Computed values

We ran r2SCAN meta-GGA on the carbon impurity occupying germanium site 24, surrounded by 7 Ti, in an amorphous Ti₀.₅₀(Si,Ge)0.50 film contacting Si₀.₅Ge₀.₅ (wide sample 6) and found that its dopant-induced volume change is -13.4 Å3, its E_res after dopant removal is 0.047 eV and its size of the volume change retained after the dopant is taken out is 0.55 Å3.
When O/Re/Re/Al(111) is calculated with the mean of r2SCAN and BEEF-vdW, the adsorption energy of oxygen at a coverage of 1/4 ML is -3.64 eV, the oxygen adsorption energy for the coverage step from 1/4 to 1/2 ML is -3.64 eV, the adsorption energy of oxygen on increasing the coverage from 1/2 to 1 ML is -3.12 eV, the work function shift at 1/4 ML coverage is -0.06 eV and the energy to exchange the top two layers with adsorbed oxygen is 0.00 eV per atom.
When a substitutional antimony impurity at the a-Ti₀.₃₃(Si,Ge)0.67-on-Si₀.₅Ge₀.₅ contact (sample 4, atomic plane 4, Si site 1, first shell of 1 Ge and 3 Si) is calculated with r2SCAN meta-GGA, the dopant-induced volume change is 8.32 Å3, the E_res after dopant removal is 0.00082 eV and the size of the volume change retained after the dopant is taken out is 0.20 Å3.
We ran kinetic Monte Carlo on PET-MAD (a learned potential) on O-covered Os(0001) prepared by dosing 30 L of O₂ at 200 K and found that its oxygen coverage is 0.91 ML.
When Ga for Si in plane 4 (site 4, with 4 Si as neighbours) at a contact of amorphous Ti0.50Si0.50 on Si, sample 14 is calculated with a tunnelling model on r2SCAN (VASP, relaxed), the log₁₀[ρ_c/(Ω cm²)] is -9.26.
When the elimination of CH₂CHF from F₃Si-CH₂CHF₂ is calculated with CCSD(T) at the basis limit, the energy barrier is 1.403 eV and the energy of reaction is -0.585 eV.
When O on the Re(0001)-supported Al monolayer with an interlayer of Cu is calculated with HSE06 (our DFT code), the adsorption energy of oxygen at a coverage of 1/4 ML is -4.29 eV, the oxygen adsorption energy for the coverage step from 1/4 to 1/2 ML is -4.21 eV, the adsorption energy of oxygen on increasing the coverage from 1/2 to 1 ML is -5.12 eV and the work function shift at 1/4 ML coverage is 0.51 eV.
We ran LDA (CP2K, on a learned potential's structure) on a Σ5(310) grain boundary in W with P at interstitial site 1 and substitutional Si at the loose site (2-fold supercell) and found that its specific grain boundary resistance is 1.515 fΩ m².
When oxygen on Ru(0001), after 30 L of O2 at 450 K is calculated with kinetic Monte Carlo on r2SCAN (VASP), the oxygen coverage is 0.46 ML.
We ran PET-MAD (a learned potential, unrelaxed) on sulfur replacing germanium at site 4 (surrounded by 1 Ti and 4 Ge) in atomic plane 2 of sample 1 of an amorphous Ti₀.₅₀Ge₀.₅₀ contact on germanium and found that its energy of segregation from the bulk is -1.12 eV.
We ran r2SCAN (CP2K, on a learned potential's structure) on the Si(III)-Si(III)-O migration pathway for silicon at the SiO₂/Si(001) interface (model B, entry 2, Si-Si = 2.26 Å, Si-O-Si = 125°) and found that its formation energy with the atom's chemical potential taken in crystalline Si is 4.40 eV and its hopping barrier is 0.337 eV.
We ran r2SCAN meta-GGA on Sb for Si in plane 2 (site 3, with 1 Mo and 4 Si as neighbours) at a contact of amorphous Mo0.33Si0.67 on Si, sample 1 and found that its dopant-induced volume change is 6.09 Å3, its E_res after dopant removal is 0.0024 eV and its size of the volume change retained after the dopant is taken out is 0.15 Å3.
We ran LDA (CP2K, on a learned potential's structure) on a Σ27(115) grain boundary in Ir, second form, with its tight atom taken out and found that its specific grain boundary resistance is 0.6156 fΩ m².
We ran LDA (CP2K, unrelaxed, minimal basis) on the Cu Σ5(210) grain boundary and found that its specific grain boundary resistance is 0.1474 fΩ m².
We ran PET-MAD (a learned potential) on Tl hopping along O-Si⁴⁺-O at a Si(001)/SiO2 interface, model A (around 17: Si-O-Si 142° and 165°) and found that its energy difference for the hop (final minus initial) is -2.69 eV and its hopping barrier is 0.418 eV.
When P for Si in plane 5 (site 1, with 4 Si as neighbours) at a contact of amorphous Ti0.33Si0.67 on Si, sample 1 is calculated with r2SCAN (VASP, relaxed, k points: 6), the energy of segregation from the bulk is -0.38 eV, the change in electron Schottky barrier height is -0.915 eV and the dopant-induced volume change is -2.07 Å3.
We ran PET-MAD (a learned potential) on a Σ3(112) grain boundary in Cu, second form, with S in hole 3 and found that its average segregation energy per defect is -0.263 eV, its GB energy is 0.91 J m-2 and its grain boundary excess volume is 0.990 Å.
We ran PET-MAD (a learned potential) on the Cu Σ9(114) GB with O segregated to the spacious substitutional site and found that its average segregation energy per defect is -0.906 eV, its GB energy is 0.149 J m-2 and its grain boundary excess volume is 0.461 Å.
When a substitutional phosphorus impurity at the a-Ti₀.₅₀(Si,Ge)0.50-on-Si₀.₅Ge₀.₅ contact (sample 7, atomic plane 3, Si site 1, first shell of 3 Ge and 1 Si) is calculated with r2SCAN meta-GGA, the dopant-induced volume change is -0.101 Å3, the E_res after dopant removal is 0.00010 eV and the size of the volume change retained after the dopant is taken out is 0.042 Å3.
When phosphorus diffusion via Si³⁺ → O → Si⁴⁺ at a thick, +0.5%-strained Si(001)–SiO₂ interface (model D, crossing 21, Si–O–Si bond angle of 148°) is calculated with PET-MAD (a learned potential), the formation energy with the atom's chemical potential taken in crystalline Si is 3.64 eV and the energy difference for the hop (final minus initial) is 0.267 eV.
When the SiH(OH) + H₃Si–OSiH₃ insertion reaction is calculated with MP2 (PySCF, basis: jun-cc-pV(Q+d)Z), the insertion TS energy relative to isolated reactants is -9.22 kJ/mol and the reaction energy ΔE is -201.57 kJ/mol.
We ran OrbMol (a learned potential, on PBE0 structures) on the elimination of SiO from H₃Si-OSiF and found that its energy barrier is 1.808 eV and its energy of reaction is 1.820 eV.
When O-covered Rh(111) prepared by dosing 1000 L of O₂ at 250 K is calculated with PET-MAD (a learned potential), the differential adsorption energy of atomic oxygen at the coverage reached is -1.60 eV and the adsorption energy averaged over all adsorbed O atoms is -2.44 eV.
We ran PET-MAD (a learned potential, unrelaxed) on S for Ge in the film (site 1, with 5 Ti and 1 Ge as neighbours) at a contact of amorphous Ti0.50(Si,Ge)0.50 on Si0.5Ge0.5, wide sample 3 and found that its energy of segregation from the bulk is -2.73 eV.